Calculated properties

When a S_Ge-O_i pair in diamond-cubic Ge (space group Fd-3m) (at the measured lattice, charge 0, atom: S with 3 Ge at 2.32 to 2.41 Å and 1 O at 2.91 Å, part of the defect) is calculated with r²SCAN ΔSCF (remark: such values missed their lab check, which had only other elements; one k-point can split like atoms by about 0.3 eV), the core-level S 2p binding-energy shift (relative to S on Ge's site at charge 0) is -0.12 eV, the initial-state part of the S 2p shift (relative to S on Ge's site at charge 0) is -0.21 eV and the final-state (screening) part of the S 2p shift (relative to S on Ge's site at charge 0) is 0.09 eV.
When a S_O-Cu_i pair in alpha-quartz SiO2 (charge +1, atom: S with 2 Si at 2.12 to 2.13 Å and 1 Cu at 2.13 Å, part of the defect) is calculated with HSE06 ΔSCF on r²SCAN geometries (remark: such values missed their lab check, which had only other elements), the core-level S 2p binding-energy shift (relative to S on O's site at charge 0) is 1.65 eV.
When Li on Zn's site next to S on O's site in wurtzite ZnO (space group P63mc) (charge -1, atom: S with 3 Zn at 2.22 to 2.23 Å and 1 Li at 2.27 Å, part of the defect) is calculated with r²SCAN ΔSCF (remark: such values missed their lab check, which had only other elements), the core-level S 2p binding-energy shift (relative to S on O's site at charge 0) is -0.90 eV, the initial-state part of the S 2p shift (relative to S on O's site at charge 0) is -0.92 eV and the final-state (screening) part of the S 2p shift (relative to S on O's site at charge 0) is 0.02 eV.
We ran r²SCAN ΔSCF on a S_Si-Cl_i pair in c-Si (charge +1, atom: S with 6 Si at 2.30 to 2.96 Å and 1 Cl at 2.63 Å, part of the defect) (remark: such values missed their lab check, which had only other elements; one k-point can split like atoms by about 0.3 eV; less sure, as charge may have moved towards the hole) and found that its core-level S 2p binding-energy shift (relative to S on Si's site at charge 0) is 0.06 eV and its final-state (screening) part of the S 2p shift (relative to S on Si's site at charge 0) is 0.21 eV.
We ran HSE06 ΔSCF on HSE06+D3(BJ) geometries on an S atom (bonded to 3 Mo at 2.39 Å; 1.5 Å into the monolayer MoS2 from the interface) in a stack of a-SiO2 on monolayer MoS2 (remark: atoms' shifts narrowly missed their lab check; one small model of the interface) and found that its core-level S 2p binding-energy shift (relative to the mean line inside the monolayer MoS2) is 0.01 eV.
We ran PBEsol ΔSCF on r²SCAN geometries on a vacancy of S next to a vacancy of W in 2H-WS2 (space group P63/mmc) (2H polytype, at the measured lattice, charge 0, atom: S with 2 W at 2.35 to 2.37 Å and 1 S at 3.04 Å, 2.5 Å from the defect) (remark: such values missed their lab check, which had only other elements) and found that its core-level S 2p binding-energy shift (relative to the perfect crystal) is -1.14 eV.
We ran r²SCAN ΔSCF on N on O's site next to S on O's site in monoclinic HfO2 (space group P21/c) (charge +1, on the O site with 3 Hf at 2.04 to 2.14 Å, atom: S with 1 N at 1.72 Å and 5 Hf at 2.42 to 3.27 Å, part of the defect) (remark: such values missed their lab check, which had only other elements) and found that its core-level S 2p binding-energy shift (relative to S on O's site at charge 0) is 2.12 eV, its initial-state part of the S 2p shift (relative to S on O's site at charge 0) is 2.11 eV and its final-state (screening) part of the S 2p shift (relative to S on O's site at charge 0) is 0.01 eV.
We ran PBEsol ΔSCF on r²SCAN geometries on O on S's site next to interstitial H in 2H-MoS2 (space group P63/mmc) (2H polytype, at the measured lattice, charge +1, atom: S with 3 Mo at 2.39 to 2.41 Å, 4.2 Å from the defect) (remark: such values missed their lab check, which had only other elements) and found that its core-level S 2p binding-energy shift (relative to the perfect crystal) is 0.41 eV.
We ran HSE06 ΔSCF on r²SCAN geometries on a S_C-H_i pair in diamond (C) (charge +1, atom: S with 1 H at 1.28 Å and 4 C at 1.71 to 1.80 Å, part of the defect) (remark: such values missed their lab check, which had only other elements) and found that its core-level S 2p binding-energy shift (relative to S on C's site at charge +2) is -2.58 eV.
When S_O in monoclinic HfZrO4 (space group Pc) (polar orthorhombic phase, Hf and Zr in alternate (001) planes, charge +2, on the O site with 2 Hf at 2.04 to 2.13 Å and 1 Zr at 2.17 Å, atom: S with 1 O at 1.70 Å, 2 Hf at 2.40 to 2.45 Å and 2 Zr at 2.55 to 3.07 Å, part of the defect) is calculated with r²SCAN ΔSCF (remark: such values missed their lab check, which had only other elements), the core-level S 2p binding-energy shift (relative to S on O's site at charge 0) is 3.14 eV, the initial-state part of the S 2p shift (relative to S on O's site at charge 0) is 2.97 eV and the final-state (screening) part of the S 2p shift (relative to S on O's site at charge 0) is 0.17 eV.
We ran HSE06 ΔSCF on HSE06+D3(BJ) geometries on an S atom (bonded to 3 Mo at 2.38 to 2.39 Å; 1.6 Å into the monolayer MoS2 from the interface) in a stack of a-HfO2 on monolayer MoS2 (remark: atoms' shifts narrowly missed their lab check; one small model of the interface) and found that its core-level S 2p binding-energy shift (relative to the mean line inside the monolayer MoS2) is 0.00 eV.